crystal  system  method  remark  shortest B-Si distance from the solute [Å]  shortest B-Ni distance from the solute [Å]  Bader charge of the B solute [e]  Voronoi volume of the B solute [Å³]
B replacing Si at the NiSi2(111)/α-quartz SiO2(0001) coincidence interface (Si-terminated NiSi2, O-terminated SiO2)  ground-state solute site, one solute per 0.88 nm² of interface, lattice-matched at 7:4 surface cells with a 19.1° twist, SiO2 strained by 2.4% and 2.4%  r2SCAN  an idealized interface, with no sites tried inside the SiO2; the partner has distorted  2.08  2.26  -1.23  13.0